Computed values

Compound; Space group; Functional; Remark; ΔH_mix relative to Hf2Zr2Se7Te (Pm) and Hf2Pt2Se7Te (Pm) [meV atom⁻¹]
Hf2ZrPtSe7Te; Pm; r²SCAN+rVV10; doubtful: it includes the strain energy of another functional's geometry; 25.39